Simulation summary

formula & system & method & remark & core-level O 1s binding-energy shift (relative to its element's mean in the defect-free film) [eV] \\
\hline
a-InGaZnO$_{4}$ cooled at a rate of 3 × 10¹² K/s & O atom (neighbours Zn at 2.10 Å (which has 4 O), In at 2.15 Å (6 O), In at 2.18 Å (6 O), In at 2.32 Å (6 O); 2.55 Å from the defect) at interstitial H (charge -1; as H on metal; nearest metals Zn at 1.8 Å, In at 2.0 Å, Zn at 2.1 Å, Ga at 3.1 Å and Ga at 3.4 Å) & HSE06 ΔSCF on r2SCAN geometries & not checked against measurements; a learned potential made the glass; usually not the lowest form at this charge; includes a lasting rearrangement of the glass; without the cell's charged background, about 0.2 eV higher per unit of positive charge & -0.80 \\